Formula & Case & Method & Remark & Result \\
\hline
freestanding (110)-oriented monoclinic ZrO$_2$ (P21/c) thin film with a thickness of 6 cation layers & no adsorbates & r2SCAN+rVV10 & not checked against measurements & out-of-plane distance between metal-ion layers 1 and 2, numbered from each free surface and averaged over the two 1.253 Å; out-of-plane distance between metal-ion layers 2 and 3, numbered from each free surface and averaged over the two 2.304 Å; out-of-plane distance between metal-ion layers 3 and 4, numbered from each free surface and averaged over the two 1.385 Å \\
a free-standing (001) film of 4 cation layers cut from monoclinic (P21/c) HfO2 & in-plane lattice relaxed, with areas as cut, bare & r2SCAN+rVV10 & not checked against measurements; the film left that phase as it relaxed, and what it became depends on the search & out-of-plane distance between metal-ion layers 1 and 2, numbered from each free surface and averaged over the two 2.409 Å; out-of-plane distance between metal-ion layers 2 and 3, numbered from each free surface and averaged over the two 2.868 Å \\